We ran PBEsol on a sheet of BiSbS3 and found that its mean nearest-neighbour distance is 2.701 Å, its thickness between the outermost atoms is 6.558 Å, its unit cell dimension a is 3.921 Å, its lattice parameter b is 6.810 Å and its d_avg (S site to first-shell neighbours) is 2.798 Å.